DFT-PBE run on Rb₄Fe₄O₇Cl₂ [P3̄] finished: theoretical density = 3.28 g/cm^3, energy above the convex hull of competing phases = 23 meV per atom, cohesive energy (E_coh) = 4.32 eV per atom
DFT-r2SCAN run on LaCu₄Zn₂ [I4/mmm] finished: theoretical density = 8.11 g/cm^3, cohesive energy (E_coh) = 3.41 eV per atom, electronic density of states at the Fermi level N(EF) = 0.407 per eV per atom